DFT results

Ba4Cu2Sc2O9 (Fmmm) | TASK | TASK-calculated energy separation between the lowest direct gap and the fundamental gap 0.05 eV
Zr2Ga3 (Fdd2) | r2SCAN | modulus of elasticity in shear 75 GPa | tensile modulus 187 GPa
Si2H2S3 (P-421c) | r2SCAN+rVV10 | calculated band gap 3.58 eV
La2ScGe2 (P4/mbm), no spin | r2SCAN | calculated band gap 0.00 eV
MgPt2Ga2 (Pmmn), (101) facet | r2SCAN | E_vac − EF 4.42 eV
HgBeTe2 (I-42d) | r2SCAN+rVV10 | lowest antisite pair formation energy 0.52 eV
CuCdAlTe3 (C2221), (100) surface | r2SCAN+rVV10 | surface energy γ 0.53 J/m2
Ca2CdTeO6 (P21/c) | r2SCAN+rVV10 | formation enthalpy -2.25 eV per atom
Fe3O4 (iron(II,III) oxide) (Cmcm) | r2SCAN+U | ρ 5.56 g cm⁻³ | formation energy with respect to competing phases 91 meV atom⁻¹; vs experiment: Fe3O4 (magnetite, Fd-3m): density 5.2 g/cm³ (synthetic)
ScTi2N2 (R-3m), (01-15) surface | r2SCAN | surface energy γ 1.64 J/m2
Rb2HgF4 (I4/mmm), (001) surface | r2SCAN | surface energy γ 0.22 J/m2
La3Pt8Ga3 (C2/m) | r2SCAN+rVV10 | volume 19.3 Å³ per atom
TaVO4 (I41md) | HSE06 | calculated band gap 2.75 eV
Sr2RhHfO6 (P21/c), neutral O vacancy, O-rich | r2SCAN | formation enthalpy 3.40 eV
Sr17CaCu18P18 (P-3m1), (20-21) surface | r2SCAN | surface energy γ 0.98 J/m2
HeCa3Al2O6 (I4/mmm) | an estimate of Ce³⁺'s light (r2SCAN+U ΔSCF and a learned potential's force constants) | estimated Ce³⁺ Stokes shift 0.56 eV | estimated FWHM of each of the two Ce³⁺ emission bands at 300 K 308 meV